[r2SCAN+rVV10] EtCOOH adsorbed on hydroxylated anatase TiO2(001), with 4.7 terminal OH per nm², coverage 0.78 per nm², intact (remark: the real surface's reconstruction is left out): minimum O-Ti distance between adsorbate O and surface Ti = 2.01 Å, shortest O-H···O hydrogen bond length, from the adsorbate's H to the acceptor = 1.34 Å, largest Δr(O–H) upon adsorption = 0.129 Å, largest Δr(C–O) upon adsorption = -0.083 Å